Computed values

| compound | symmetry | case | theory | result | observed |
|---|---|---|---|---|---|
| ZnSe (zinc(II) selenide) | R3m | (11-20)-oriented surface, 9.9 Å thick film | DFT (PBEsol) | electron affinity 3.80 eV | ZnSe (F-43m): electron affinity 4.09 eV (300 K) |
| CrRh | P4/mmm | (110) surface, 7.4 Å film | r2SCAN meta-GGA | total magnetic moment per atom 1.75 μ_B/atom | - |
| Co3Ga3Ge | R-3m | neutral Ge-on-Co antisite, 28-atom cell, from the pure elements | DFT (PBEsol) | E_form 2.55 eV | - |
| Ag2HgBr4 (silver tetrabromomercurate) | I-42m | Se_Br defect, sublattice concentration 1/20 | HSE06 hybrid DFT | unit-cell edge length a 6.140 Å; lattice parameter c 12.42 Å; mean dopant-site bond length (CN = 3) 2.546 Å; ΔV_atom/V_atom -2.511 % | - |
| CrTa5 | C2/m | (110)-oriented surface, 9.1 Å thick film | r2SCAN meta-GGA | surface formation energy 2.87 J/m2 | - |
| MoAl5 | C2/c | - | r²SCAN+D3(BJ)-ATM | DOS near EF (about ±0.4 eV) 0.244 states/eV per atom | - |
| Zr4Au4AlGa3 | P-43m | - | r2SCAN meta-GGA | Voigt–Reuss–Hill shear modulus 55.74 GPa; Hill Young's modulus EH 146.1 GPa; elastic tensor component C11 183.1 GPa; elastic tensor component C12 101.2 GPa; elastic tensor component C44 68.50 GPa; Poisson's ratio (Hill) 0.310 | - |
| CaIrO3-type magnesium metasilicate | - | (110)-oriented surface, 10.3 Å thick film | DFT (PBEsol) | ionization energy 6.08 eV | - |
| Al2FeMn | - | (110) surface slab, ca. 8 Å thick, outermost aluminum exchanged for indium | vdW-DF-C09 | theoretical band gap Eg 0.00 eV | - |
| SnTa2HfSe8 | P2/m | nanosheet, 1 layer thick | r²SCAN+D3(BJ) | average nearest-neighbor distance 2.593 Å; thickness between the outermost atoms 3.238 Å; unit-cell edge length a 3.656 Å; b lattice parameter 13.24 Å | - |
| SnMgCd8S2Te4Se4 | P2/m | - | r2SCAN meta-GGA | mean atomic volume 24.7 Å3/atom | - |
| CeNi9Si2 | I41/amd | - | DFT (PBEsol) | ΔHf -0.51 eV atom⁻¹ | - |
| HgZnGe2P3As | P1 | - | r2SCAN meta-GGA | theoretical band gap Eg 0.89 eV | - |
| Ni2TeSe3 | R-3m | nanosheet, 2L | optPBE-vdW | DOS near EF (about ±0.2 eV) 0.559 states/eV per atom | - |
| BaCuPS4 | I-4 | neutral P vacancy, 28-atom cell, from the pure elements | PET-OMat-S (machine-learned potential) | E_form 1.74 eV | - |
| Pt5Cr | P4/mmm | (101)-oriented surface, 10.6 Å thick film | r2SCAN meta-GGA | DOS near EF (about ±0.2 eV) 1.125 states/eV per atom; spin polarization near the Fermi level 28.86 %; maximum local spin moment 3.321 μB | - |
| CaCu2As2 | P4/nmm | (100) surface, 8.2 Å film | r²SCAN+SOC | electron work function 4.31 eV | - |
| Al5Co4V | P4/mmm | (110)-oriented surface, 7.9 Å thick film | r2SCAN meta-GGA | surface formation energy 2.36 J/m2 | - |
| Sr2Nb2O7 (strontium pyroniobate) | C2/m | - | DFT (PBEsol) | ΔHf -2.94 eV atom⁻¹ | - |
| NbCrN | P4/nmm | (110) surface, 4.2 Å film | PBEsol+DMFT | highest long-lived on-site d-electron moment in the paramagnetic (PM) phase 0.260 μB; largest instantaneous d-electron local moment 2.030 μB; quasiparticle mass renormalization 1.251 | - |
| Pb3SSeTe | P21/m | - | DFT (PBEsol) | B0 13 GPa | - |
| Co3Si | P63/mmc | Cr_Co defect, sublattice concentration 1/18 | HSE06 hybrid DFT | spin polarization near the Fermi level 1.85 %; M_tot per cell 31.28 μB; maximum local spin moment 2.967 μB | - |
| Nb5Te | Cmmm | (010)-oriented surface, 20.6 Å thick film | DFT (PBEsol) | surface formation energy 2.94 J/m2 | - |
| CuMoTi6 | I4/mmm | neutral v_Mo defect, cell size N_atoms = 32 | DFT-LDA | DOS near EF (about ±0.4 eV) 1.368 states/eV per atom | - |